Calculated properties

r2SCAN+rVV10 predicts that the reaction MoO2Cl2 → MoOCl2* + O* (dissociative adsorption) on clean aluminum (111) surface (1.10 nm² surface cell) (remark: this method missed its lab check on barriers; a barrierless path may exist; a higher saddle may lie on the way; a lower path may exist; a structure isn't fully relaxed; other bonds change too; the saddle covers only a later part of the step) has an activation barrier (from the start of the path) of 0.08 eV. HSE06-D3(BJ)//r2SCAN+rVV10 with a ωB97M-V cluster correction predicts that the etch step (*Si)SiBr3 → *SiBr + SiBr2(g) (SiBr2 leaving; once the site has reacted with 2 HBr) on Si(100) 2×1 with both atoms of every dimer bearing one Br (1.18 nm² surface cell) (remark: r2SCAN+rVV10 missed its lab check on barriers; includes the strain of a crowded layer) has an activation barrier of 1.37 eV and a reverse barrier (from the adsorbed products) of 1.34 eV. HSE06-D3(BJ)//r2SCAN+rVV10 with a ωB97M-V cluster correction gives the etch step (*O)3SiH + HF(g) + HF(g) → (*O)2SiHF + *OH + HF(g) (HF breaking the Si-O back bond, with a second HF as the proton's relay) on α-cristobalite SiO2(101) with 4.9 Si-H per nm² (1.63 nm² surface cell) (remark: r2SCAN+rVV10 missed its lab check on barriers) an activation barrier (from the adsorbed state) of 0.95 eV, a transition-state energy (relative to the separated reactants) of 0.32 eV, a reverse barrier (from the adsorbed products) of 0.56 eV and an overall barrier (largest rise from any state to a later one, desorption included) of 0.95 eV. rev-vdW-DF2//r2SCAN+rVV10 gives the ligand transfer O* + SF4 → O-SF3* + F*, which hands F to a top Co atom (originally bonded to 5 O) on bare CoO(100) (1.42 nm² cell) (remark: not checked against measurements; a higher saddle may lie on the way; a surface atom is also pulled from its site) an activation barrier (from the adsorbed state) of 1.15 eV. rev-vdW-DF2 on r2SCAN+rVV10 geometries gives the reaction Al-O + HBr → Al-Br + H-O of one molecule with one Al-O bond in glassy Al₂O₃ (at a typical 1.74 Å bond making Al–O–Al angles of 114° and 116°, target Al bonded to 4 O, leaving O to 3 Al) (remark: barely checked against measurements; a learned potential made the glass; other bonds change too; probably about 0.2 eV too low, to judge by coupled cluster on molecules; the search is unsure in glasses with a metal; the highest of 2 saddles; includes the molecule's move from another atom, where it may react more easily; the attacked bond doesn't fully break; a higher saddle may lie on the way; the search may have missed a lower form) an activation barrier (from the molecule's lowest state beside the bond) of 1.18 eV. r2SCAN+rVV10 gives the reaction Ge-H* + SiH3Cl → Ge-SiH3* + HCl on 2×1-reconstructed Ge(100) with both atoms of each dimer terminated by one H apiece (1.28 nm² supercell) (remark: this method missed its lab check on barriers) an activation barrier (from the adsorbed state) of 1.69 eV and a transition-state energy (relative to the separated reactants) of 1.42 eV. RPBE//r2SCAN+rVV10 predicts that the reaction SiCl3CH3(g) → SiCl2CH3* + Cl* (dissociative adsorption; SiCl2CH3 goes to the C atom and Cl to the Si atom) at an atom of a step's edge and the lower terrace's nearest (bare Si and bare C) on otherwise H-covered 4H-SiC(000-1) with bilayer steps (2.62 nm² cell) (remark: r2SCAN+rVV10 missed its lab check on barriers) has an activation barrier (from the adsorbed state) of 0.97 eV, a transition-state energy (relative to the separated reactants) of 1.11 eV, a reverse barrier of 0.40 eV and an overall barrier (largest rise from any state to a later one) of 1.11 eV. r2SCAN+rVV10 predicts that the reaction Mo(PhEt)2 → C16H19Mo* + H* (by C-H scission, with the H going to the surface's N; Mo(PhEt)2 = bis(ethylbenzene)molybdenum) on bare TiN(100) (1.16 nm² cell) (remark: this method missed its lab check on barriers; crowded by its periodic images) has an activation barrier (from the adsorbed state) of 1.17 eV. r2SCAN+rVV10 gives the reaction SiH2Cl2(g) → SiH2Cl* + Cl* (dissociative adsorption; SiH2Cl goes to the N atom and Cl to the Ga atom) at two bonded surface atoms (bare Ga and bare N) on GaN(101̄0) clean surface (1.32 nm² surface cell) (remark: this method missed its lab check on barriers; a lower path may exist; no saddle was found) an activation barrier (from the start of the path) of 0.00 eV. r2SCAN+rVV10 predicts that the reaction Pt(MeCp)Me3 → C9H15Pt* + H* (dissociative adsorption) on Ru(0001)-(2×2)-O surface (0.25 ML, hcp sites) (1.01 nm² surface cell) (remark: this method missed its lab check on barriers) has an activation barrier (from the adsorbed state) of 0.92 eV, a transition-state energy (relative to the separated reactants) of -0.35 eV, a reverse barrier of 0.18 eV and an overall barrier (largest rise from any state to a later one) of 0.92 eV. HSE06-D3(BJ)//r2SCAN+rVV10 predicts that the reaction SiHCl3(g) → SiHCl2* + Cl* (dissociative adsorption) at the two atoms of one dimer (bare Si and bare Si) on otherwise H-covered Si0.5Ge0.5(001)-2×1 (2.46 nm² cell) (remark: r2SCAN+rVV10 missed its lab check on barriers; one random arrangement of the alloy) has an activation barrier (from the adsorbed state) of 0.25 eV, a transition-state energy (relative to the separated reactants) of -0.34 eV, a reverse barrier of 2.30 eV and an overall barrier (largest rise from any state to a later one) of 0.25 eV. RPBE//r2SCAN+rVV10 predicts that the etch step *TaCl3 + *Cl → TaCl4(g) (the Ta is an adatom, and takes Cl from the terrace) on (110) surface of tantalum carrying 0.8 Cl per nm² on the terrace (1.23 nm² surface cell) (remark: not checked against measurements; a higher saddle may lie on the way; its electronic state is in doubt) has an activation barrier of 0.63 eV and a reverse barrier (from the adsorbed products) of 0.03 eV. HSE06-D3(BJ)//r2SCAN+rVV10 predicts that the reaction Ge2H6(g) → GeH3* + GeH3* (dissociative adsorption; GeH3 goes to the Ge atom and GeH3 to the Si atom) at the two atoms of one dimer (bare Si and bare Ge) on hydrogen-covered Si₀.₇₅Ge₀.₂₅ (001) surface with 2×1 periodicity, apart from the reaction site, with in-plane lattice constrained to silicon (ε = −1.0%) (2.36 nm² surface cell) (remark: r2SCAN+rVV10 missed its lab check on barriers; one random arrangement of the alloy) has an activation barrier (from the adsorbed state) of 0.87 eV, a transition-state energy (relative to the separated reactants) of 0.08 eV and an overall barrier (largest rise from any state to a later one) of 0.87 eV. rev-vdW-DF2//r2SCAN+rVV10 predicts that the etch step *RhF + *F → RhF2(g) (the Rh is an adatom, and takes F from the terrace) on (111) surface of rhodium carrying 1.0 F per nm² on the terrace (0.99 nm² surface cell) (remark: not checked against measurements; a higher saddle may lie on the way; its electronic state is in doubt; r2SCAN+rVV10's magnetism here may be an artefact) has an activation barrier of 0.14 eV and a reverse barrier (from the adsorbed products) of 0.38 eV. rev-vdW-DF2//r2SCAN+rVV10 predicts that the reaction Sb (second layer) + Si (top layer) → Sb (top layer) + Si (second layer) (direct exchange between the top two layers; the two bonded atoms swap places directly, with no adatom or vacancy to help) on clean Si(001)-2×1 at an in-plane strain of −3.0% (2.22 nm² surface cell) (remark: not checked against measurements) has an activation barrier of 0.35 eV, a reverse barrier of 1.60 eV and an overall barrier (largest rise from any state to a later one) of 0.40 eV. optB88-vdW//r2SCAN+rVV10 gives the reaction Ru(PhEt)(Et-chd) → Ru(PhEt)* + Et-chd (Ru(PhEt)(Et-chd) = (1-ethyl-1,4-cyclohexadiene)(ethylbenzene)ruthenium) at a full inhibitor layer of acetic acid (bound by AcOH + NH2* → C2H3O2* + NH3; 4.3 per nm²), less one molecule per cell, on amorphous Si₃N₄ with 4.3×10¹⁴ cm⁻² NH₂ and 4.3×10¹⁴ cm⁻² NH (1.16 nm² supercell) (remark: not checked against measurements; crowded by its periodic images; from a constrained structure, not a true saddle; its edge-sharing tetrahedra may be unusually reactive; one patch of a glass that a learned potential made; the slab has a lower form) an activation barrier (from the adsorbed state) of 2.00 eV.